A neutral missing lanthanum atom in CaLa₂O₄ [Fd-3m] (28-atom cell) was studied in DFT (PBEsol) (remark: doubtful), where its total spin magnetic moment of the cell equals 3 μB and its largest atomic spin magnetic moment equals 0.540 μB.
Within DFT (PBEsol), a neutral Mg vacancy (site 1 of 3) in Mg3Cd2Zn3O8 [P3m1] (48-atom cell) is found to have a total spin magnetic moment of the cell of 1.993 μB and a largest atomic spin magnetic moment of 0.275 μB.
Within mTASK, a neutral rhodium antisite on the cadmium site in spinel CdRh₂O₄ (28-atom cell) is found to have a total spin magnetic moment of the cell of 3 μB and a largest atomic spin magnetic moment of 2.196 μB.
Substitutional tellurium on the arsenic site in K₄Na₂AsBi [P-6m2] (1 in 4) was studied in hybrid DFT (HSE06), where its total spin magnetic moment of the cell equals 1 μB and its largest atomic spin magnetic moment equals 0.009 μB.
Within DFT (r2SCAN), substitutional tin on the bismuth site in Bi₂MoO₆ [P4₂/mnm] (12.5% Sn) (remark: doubtful: the moment doesn't fit the electron count, so bands are partly filled on this k-mesh) is found to have a total spin magnetic moment of the cell of 0.778 μB and a largest atomic spin magnetic moment of 0.277 μB.
Substitutional chlorine on the oxygen site (site 1 of 4) in KLa₂TaO₆ [C2/m] (1 in 24) was studied in DFT (LDA), where its total spin magnetic moment of the cell equals 1 μB and its largest atomic spin magnetic moment equals 0.086 μB.
Substitutional cobalt on the platinum site in PtN₂O₂ [R-3m] (1 in 7) was studied in r²SCAN+rVV10, where its total spin magnetic moment of the cell equals 5 μB and its largest atomic spin magnetic moment equals 3.068 μB.
Substitutional nitrogen on the oxygen site (3-fold site) in Sr₂InSbO₆ [C2/m] (1 in 18) was studied in DFT (PBEsol), where its total spin magnetic moment of the cell equals 1 μB and its largest atomic spin magnetic moment equals 0.659 μB.
Mo substituting for Zn in Cu2ZnSnS4 [I-4] (1 in 4) was studied in r²SCAN+rVV10 (remark: doubtful: a missing or small moment may come from starting with too little spin, or none), where its total spin magnetic moment of the cell equals 0.000 μB and its largest atomic spin magnetic moment equals 0.000 μB.
Substitutional chlorine on the fluorine site (next to 1 V) in Cs₂VF₄ [I4/mmm] (1 in 20) was studied in TASK (remark: not the ground state), where its total spin magnetic moment of the cell equals 15.01 μB and its largest atomic spin magnetic moment equals 2.788 μB.
Within DFT (PBEsol), a neutral missing aluminum atom (site 2 of 2) in ordered In₀.₂₅Al₀.₇₅N [Amm2] (32-atom cell) is found to have a total spin magnetic moment of the cell of 3 μB and a largest atomic spin magnetic moment of 0.551 μB.
Within hybrid DFT (HSE06), a neutral H interstitial in antiperovskite Rb3AuO [Pm-3m] (40-atom cell) (remark: doubtful) is found to have a total spin magnetic moment of the cell of 1 μB.
Within rSCAN, substitutional gallium on the cadmium site in Cs₃CdBr₅ [I4/mcm] (1 in 4) is found to have a total spin magnetic moment of the cell of 1 μB and a largest atomic spin magnetic moment of 0.331 μB.
Sn substituting for Sc in ScF3 [Pm-3m] (1 in 8) was studied in DFT (LDA), where its total spin magnetic moment of the cell equals 0.926 μB and its largest atomic spin magnetic moment equals 0.812 μB.
Substitutional silver on the germanium site in Ge₂N₂O [Cm] (1 in 12) was studied in TASK, where its total spin magnetic moment of the cell equals 1 μB and its largest atomic spin magnetic moment equals 0.377 μB.
Substitutional chlorine on the selenium site in NaAg₃TiSe₄ [P-43m] (1 in 16) was studied in r²SCAN+rVV10, where its total spin magnetic moment of the cell equals 1 μB and its largest atomic spin magnetic moment equals 0.860 μB.
A neutral oxygen interstitial in UWB₄ [Cmmm] (24-atom cell) was studied in DFT (r2SCAN) (remark: doubtful), where its total spin magnetic moment of the cell equals 6.273 μB.
Within rVV10, Cr substituting for Sb (site 3 of 3) in SbTe [P-3m1] (1 in 18) is found to have a total spin magnetic moment of the cell of 3 μB and a largest atomic spin magnetic moment of 3.359 μB.
A neutral missing fluorine atom in RbCl₂F [P4/mmm] (32-atom cell) was studied in DFT (r2SCAN), where its total spin magnetic moment of the cell equals 1 μB and its largest atomic spin magnetic moment equals 0.489 μB.
A neutral missing nitrogen atom (site 4 of 4) in Al₃N₂P [Cm] (36-atom cell) was studied in DFT (LDA) (remark: doubtful: the moment doesn't fit the electron count, so bands are partly filled on this k-mesh), where its total spin magnetic moment of the cell equals 0.850 μB and its largest atomic spin magnetic moment equals 0.065 μB.
A neutral K vacancy in K2Po [Fm-3m] (24-atom cell) was studied in DFT (PBEsol), where its total spin magnetic moment of the cell equals 1 μB and its largest atomic spin magnetic moment equals 0.098 μB.
A neutral Al vacancy (site 2 of 3) in InGaAl3P5 [P1] (40-atom cell) was studied in mBJ, where its total spin magnetic moment of the cell equals 3 μB and its largest atomic spin magnetic moment equals 0.346 μB.
A neutral missing nitrogen atom (site 1 of 8) in ScGa₅Al₂N₈ [Cm] (32-atom cell) was studied in r²SCAN-L, where its total spin magnetic moment of the cell equals 0.999 μB and its largest atomic spin magnetic moment equals 0.163 μB.
A neutral bromine antisite on the yttrium site in a sheet of yttrium tribromide (32-atom cell) was studied in MS1, where its total spin magnetic moment of the cell equals 2 μB and its largest atomic spin magnetic moment equals 0.601 μB.